| formula | system | functional | remark | result |
|---|---|---|---|---|
| amorphous multicomponent oxide with In, Ga and Zn cations in a mole ratio of 4:2:3 | In atom (neighbours O at 2.14, 2.15, 2.18, 2.23, 2.23 and 2.37 Å; nearest metal Zn at 3.02 Å; 4.8 Å from the defect) at an O vacancy with one H 2.8 Å away (charge 0; as H on metal; the missing O was bonded to 2 In and 1 Ga; the metals nearest to the vacant site are Ga at 1.8 Å, Ga at 2.3 Å, In at 2.4 Å, Zn at 2.5 Å and In at 2.9 Å) | HSE06 on r2SCAN geometries | a learned potential made the glass; it may ionize in a larger cell; this form is never the stable one in HSE06 | spin-up minus spin-down s-electron count in the atomic PAW sphere 0.003 electrons; p-electron spin moment of the atom within its PAW sphere 0.002 electrons; l = 2 spin population in the atom's PAW augmentation sphere 0.001 electrons |
| a-InZnO (In:Zn = 1:5) | Zn atom (neighbours O at 1.95, 1.97, 2.06 and 2.16 Å; nearest metal Zn at 2.55 Å; 3.5 Å from the defect) at an O vacancy holding one H (charge 0; as H on metal; the missing O was bonded to 1 In and 3 Zn; nearest metals Zn at 1.7 Å, Zn at 2.0 Å, Zn at 2.2 Å, In at 2.7 Å and Zn at 3.2 Å) | HSE06 on r2SCAN geometries | a learned potential made the glass | spin-up minus spin-down s-electron count in the atomic PAW sphere 0.007 electrons; p-electron spin moment of the atom within its PAW sphere 0.011 electrons; l = 2 spin population in the atom's PAW augmentation sphere 0.015 electrons |
| non-crystalline Ga2O3 | Ga atom (neighbours O at 1.90, 2.01, 2.01, 2.05 and 2.18 Å; H at 1.73 Å; nearest metal Ga at 2.96 Å; 1.73 Å from the defect) at an O vacancy with one H 3.4 Å away (charge 0; as H on metal; the missing O was bonded to 3 Ga; the metals nearest to the vacant site are Ga at 2.2 Å, Ga at 2.4 Å, Ga at 2.6 Å, Ga at 3.1 Å and Ga at 3.3 Å) | HSE06 on r2SCAN geometries | a learned potential made the glass; this form is never the stable one in HSE06 | spin-up minus spin-down s-electron count in the atomic PAW sphere 0.002 electrons; p-electron spin moment of the atom within its PAW sphere 0.002 electrons; l = 2 spin population in the atom's PAW augmentation sphere 0.002 electrons |
| amorphous multicomponent oxide with In, Ga and Zn cations in a mole ratio of 1:1:4 | O atom (neighbours Ga at 1.84 Å (which has 3 O), Ga at 1.86 Å (4 O), Zn at 2.02 Å (4 O); 2.68 Å from the defect) at an O vacancy holding one H (charge 0; as H on metal; the missing O was bonded to 2 Ga and 2 Zn; nearest metals Ga at 1.8 Å, Zn at 1.8 Å, Zn at 2.5 Å, Ga at 2.6 Å and Zn at 3.3 Å) | LAK on r2SCAN geometries | a learned potential made the glass; it may ionize in a larger cell; this form is never the stable one in HSE06 | spin-up minus spin-down s-electron count in the atomic PAW sphere 0.006 electrons; p-electron spin moment of the atom within its PAW sphere 0.068 electrons |
| a-InGaO (In:Ga = 1:5) | O atom (neighbours Ga at 1.82 Å (which has 3 O), Ga at 1.87 Å (4 O), Ga at 1.91 Å (5 O); 3.06 Å from the defect) at an O vacancy holding one H (charge 0; as H on metal; the missing O was bonded to 1 In and 2 Ga; nearest metals Ga at 1.8 Å, Ga at 2.2 Å, In at 2.2 Å, Ga at 2.9 Å and Ga at 3.3 Å) | HSE06 on r2SCAN geometries | a learned potential made the glass; it may ionize in a larger cell; this form is never the stable one in HSE06 | spin-up minus spin-down s-electron count in the atomic PAW sphere 0.007 electrons; p-electron spin moment of the atom within its PAW sphere 0.036 electrons |
| amorphous multicomponent oxide with In, Ga and Zn cations in a mole ratio of 4:1:1 | Ga atom (neighbours O at 1.89, 1.91, 1.93 and 2.05 Å; nearest metal Ga at 2.86 Å; 1.9 Å from the defect) with the most spin in its sphere at an O vacancy with one H 2.0 Å away (charge 0; as H on metal; the missing O was bonded to 3 In and 1 Zn; the metals nearest to the vacant site are In at 1.9 Å, Ga at 1.9 Å, In at 2.5 Å, In at 3.0 Å and Zn at 3.0 Å) | r²SCAN | a learned potential made the glass; the structure isn't a minimum in HSE06; it may ionize in a larger cell; this form is never the stable one in HSE06 | spin-up minus spin-down s-electron count in the atomic PAW sphere 0.060 electrons; p-electron spin moment of the atom within its PAW sphere 0.079 electrons; l = 2 spin population in the atom's PAW augmentation sphere 0.010 electrons |
| amorphous multicomponent oxide with In, Ga and Zn cations in a mole ratio of 1:2:1 | In atom (neighbours O at 2.11, 2.12, 2.14 and 2.18 Å; H at 1.98 Å; nearest metal Ga at 3.18 Å; 1.98 Å from the defect) at an O vacancy holding one H (charge 0; as H on metal; the missing O was bonded to 1 In, 1 Ga and 1 Zn; nearest metals Zn at 1.7 Å, Ga at 2.0 Å, In at 2.6 Å, Ga at 3.1 Å and Ga at 3.3 Å) | LAK on r2SCAN geometries | a learned potential made the glass; it may ionize in a larger cell; this form is never the stable one in HSE06 | spin-up minus spin-down s-electron count in the atomic PAW sphere 0.035 electrons; p-electron spin moment of the atom within its PAW sphere 0.020 electrons; l = 2 spin population in the atom's PAW augmentation sphere 0.005 electrons |
| amorphous Ga-Zn oxide (Ga:Zn = 1:2) | O atom (neighbours Ga at 1.88 Å (which has 3 O), Zn at 1.93 Å (4 O), Zn at 2.00 Å (5 O), Zn at 2.09 Å (4 O); 2.92 Å from the defect) at an O vacancy holding one H (charge 0; as H on metal; the missing O was bonded to 1 Ga and 2 Zn; nearest metals Zn at 1.7 Å, Ga at 1.9 Å, Zn at 2.3 Å, Zn at 3.2 Å and Zn at 3.4 Å) | HSE06 on r2SCAN geometries | a learned potential made the glass; it may ionize in a larger cell; this form is never the stable one in HSE06 | spin-up minus spin-down s-electron count in the atomic PAW sphere 0.008 electrons; p-electron spin moment of the atom within its PAW sphere 0.044 electrons |
| amorphous Ga-Zn oxide (Ga:Zn = 5:1) | Ga atom (neighbours O at 1.87, 1.89, 1.99, 2.04 and 2.09 Å; nearest metal Ga at 2.80 Å; 2.22 Å from the defect) at an O vacancy holding two H (charge +1; as two H on metals; the missing O was bonded to 2 Ga and 1 Zn; nearest metals Ga at 1.8 Å, Ga at 2.2 Å, Zn at 2.3 Å, Ga at 2.9 Å and Ga at 3.2 Å) | HSE06 on r2SCAN geometries | a learned potential made the glass; the structure isn't a minimum in HSE06; this form is never the stable one in HSE06 | spin-up minus spin-down s-electron count in the atomic PAW sphere -0.001 electrons; p-electron spin moment of the atom within its PAW sphere 0.000 electrons; l = 2 spin population in the atom's PAW augmentation sphere 0.000 electrons |
| amorphous InGaZnO4 (cooled at 270 K/ps) | In atom (neighbours O at 2.06, 2.07, 2.15, 2.27 and 2.36 Å; nearest metal Zn at 3.05 Å; 5.45 Å from the defect) at an O vacancy holding one H (charge 0; as H on metal; the missing O was bonded to 2 In, 1 Ga and 1 Zn; nearest metals In at 2.1 Å, Zn at 2.2 Å, In at 2.3 Å, Ga at 3.2 Å and Ga at 3.4 Å) | LAK on r2SCAN geometries | a learned potential made the glass; it may ionize in a larger cell; this form is never the stable one in HSE06 | spin-up minus spin-down s-electron count in the atomic PAW sphere 0.003 electrons; p-electron spin moment of the atom within its PAW sphere 0.001 electrons; l = 2 spin population in the atom's PAW augmentation sphere 0.000 electrons |
| amorphous Ga-Zn oxide (Ga:Zn = 1:1) | O atom (neighbours Ga at 1.92 Å (which has 4 O), Ga at 1.92 Å (4 O), Zn at 2.14 Å (4 O), Zn at 2.15 Å (5 O); 5.27 Å from the defect) at an O vacancy holding one H (charge 0; as H on metal; the missing O was bonded to 2 Ga and 1 Zn; nearest metals Ga at 1.9 Å, Ga at 2.0 Å, Zn at 3.4 Å, Ga at 3.7 Å and Ga at 3.7 Å) | LAK on r2SCAN geometries | a learned potential made the glass; this form is never the stable one in HSE06 | spin-up minus spin-down s-electron count in the atomic PAW sphere 0.008 electrons; p-electron spin moment of the atom within its PAW sphere 0.042 electrons |
| a-InGaO (In:Ga = 1:2) | In atom (neighbours O at 2.08, 2.16, 2.20 and 2.44 Å; nearest metal Ga at 3.06 Å; 2.11 Å from the defect) with the most spin in its sphere at an O vacancy holding one H (charge 0; as H on metal; the missing O was bonded to 1 In and 2 Ga; nearest metals Ga at 1.7 Å, In at 2.1 Å, Ga at 2.4 Å, In at 3.0 Å and Ga at 3.6 Å) | LAK on r2SCAN geometries | a learned potential made the glass; it may ionize in a larger cell; this form is never the stable one in HSE06 | spin-up minus spin-down s-electron count in the atomic PAW sphere 0.199 electrons; p-electron spin moment of the atom within its PAW sphere 0.083 electrons; l = 2 spin population in the atom's PAW augmentation sphere -0.006 electrons |